Computed values

1. ScZr3Pd12 (P4/mmm): DFT-r2SCAN absorption of a small sphere in water (400 to 700 nm) 7.4 μm²/μm³, absorption of a small sphere in water (700 to 1350 nm) 1.3 μm²/μm³
2. Fe₂P₅O₁₅ (Pc, monoclinic): r2SCAN+U other spins edge below the valence band top 1.71 eV, other spins edge above the conduction band bottom 3.15 eV